crystal, symmetry, system, method, remark, result
tetragonal SrMgSbF, P4/nmm, -, DFT-r2SCAN, -, upper limit of the phonon spectrum 325 cm^-1; highest zone-centre LO frequency 324 cm^-1; DOS-weighted average phonon frequency ωav 167 cm^-1; Debye temperature from the mean phonon frequency 320 K; width of the largest phonon bandgap 23 cm^-1; zero-point vibrational energy 31.0 meV atom⁻¹
trigonal Pt2Ga3, P-3m1, -, DFT-r2SCAN, -, vibrational contribution to the free energy at 50 K 23 meV atom⁻¹; vibrational contribution to the free energy at 100 K 18 meV atom⁻¹; vibrational contribution to the free energy at 200 K -7 meV atom⁻¹; vibrational contribution to the free energy at 298 K -42 meV atom⁻¹; vibrational contribution to the free energy at 600 K -196 meV atom⁻¹; vibrational contribution to the free energy at 1000 K -460 meV atom⁻¹
Na3VOS3, Pnma, -, DFT-r2SCAN, -, "ωLO,max 918 cm^-1"
cubic InAl3Sb4, P-43m, electron carriers, r²SCAN + spin-orbit coupling, "The undoped crystal's own electrons and holes change the coefficient by 10 μV/K or more up to 10¹⁸ per cm³ at 900 K, and the second set's often at heavier doping and lower temperature too. Those values hang on the gap, and on giving electrons and holes the same relaxation time. r2SCAN usually makes a gap too narrow. HSE06 gives these bands a gap of 1.27 eV", "Seebeck coefficient (1e+18 cm⁻³ doping, 300 K) -362 μV/K; Seebeck coefficient (1e+19 cm⁻³ doping, 300 K) -180 μV/K; Seebeck coefficient (1e+20 cm⁻³ doping, 300 K) -68 μV/K; Seebeck coefficient (1e+21 cm⁻³ doping, 300 K) -55 μV/K"
iridarsenite (IrAs2), P21/c, holes, r²SCAN + spin-orbit coupling, "The undoped crystal's own electrons and holes change the coefficient by 10 μV/K or more up to 10¹⁸ per cm³ at 900 K, and the second set's often at heavier doping and lower temperature too. Those values hang on the gap, and on giving electrons and holes the same relaxation time. r2SCAN usually makes a gap too narrow. HSE06 gives these bands a gap of 1.28 eV", maximum PF/τ at 300 K with a Seebeck coefficient of at least 100 μV/K in magnitude 25 ×10¹⁰ W/(m K² s)
orthorhombic BiRh3O6, Cmmm, at 300 K, DFT-r2SCAN, -, phonon frequency at which cumulative κ_lat reaches 50% of the total 57 cm^-1; phonon frequency at which cumulative κ_lat reaches 90% of the total 221 cm^-1
SrLaPS, R3m, -, r²SCAN and r²SCAN+rVV10, -, ε_inf 7.20; lattice contribution to the static dielectric constant 11.6; index of refraction 2.68; optical anisotropy Δn 0.207; sub-gap reflectivity R 0.209; αe 17.9 Å³ per formula unit
ZnNiFe4O8, R3m, at 300 K, r²SCAN+U, -, phonon frequency at which cumulative κ_lat reaches 50% of the total 70 cm^-1; phonon frequency at which cumulative κ_lat reaches 90% of the total 244 cm^-1
rhombohedral BiInS2, R-3m, holes in the valence band, HSE06 + spin-orbit coupling, -, "Seebeck coefficient (1e+18 cm⁻³ doping, 600 K) -3 μV/K; Seebeck coefficient (1e+19 cm⁻³ doping, 600 K) -3 μV/K; Seebeck coefficient (1e+20 cm⁻³ doping, 600 K) -3 μV/K; Seebeck coefficient (1e+21 cm⁻³ doping, 600 K) -4 μV/K"
pyrochlore Y2Ge2O7, -, "yttrium 3d core state, reference: yttrium, in space group 194", DFT-r2SCAN, -, binding energy relative to the valence band maximum 154.99 eV; binding energy shift ΔEB -0.81 eV; core-level binding energy shift due to initial-state effects -3.21 eV; final-state screening contribution to the chemical shift 2.40 eV
half-Heusler ZrCoSb, -, -, DFT-r2SCAN, -, ε_inf 17.0; lattice contribution to the static dielectric constant 9.27; index of refraction 4.13; optical anisotropy Δn 0.000; sub-gap reflectivity R 0.372; αe 11.2 Å³ per formula unit
monoclinic Ca3P2, C2/m, -, r²SCAN+rVV10, -, vibrational contribution to the free energy at 50 K 35 meV atom⁻¹; vibrational contribution to the free energy at 100 K 33 meV atom⁻¹; vibrational contribution to the free energy at 200 K 17 meV atom⁻¹; vibrational contribution to the free energy at 298 K -10 meV atom⁻¹; vibrational contribution to the free energy at 600 K -133 meV atom⁻¹; vibrational contribution to the free energy at 1000 K -355 meV atom⁻¹